Computed values

Compound, System, Method, Remark, ⁶⁷Zn quadrupolar coupling constant C_Q [MHz], EFG asymmetry parameter η
a-Ga-Zn-O (cation ratio Ga:Zn = 1:5), "Zn atom (bonded to 4 O; 3.20 Å from the defect) at an O vacancy (charge +2; the missing O was bonded to 1 Ga and 2 Zn; nearest metals Zn at 2.0 Å, Ga at 2.0 Å, Zn at 2.5 Å, Zn at 3.2 Å and Ga at 3.2 Å)", r²SCAN, such values missed their lab check; a learned potential made the glass, 25.6, 0.65